First-principles data

CoPt2RuSi4 (Pm) / r²SCAN / Ru-site bond length averaged over the 10 nearest neighbours 2.605 Å
RuPtNi2Si4 (Pm) / r²SCAN / Ru-site bond length averaged over the 10 nearest neighbours 2.572 Å
Ni2PdRuSi4 (No. 6) / GGA-PBEsol / Ru-site bond length averaged over the 10 nearest neighbours 2.568 Å